First-principles data

wurtzite-stannite Cu$_{2}$GeS$_{4}$Zn in Pmn2$_{1}$; HSE06 hybrid DFT; calculated energy band gap: 1.82 eV [experimental value: band gap = 2.25 eV (wurtz-stannite, direct)]
BiRhS in Pca2$_{1}$; r²SCAN+D4; calculated energy band gap: 0.49 eV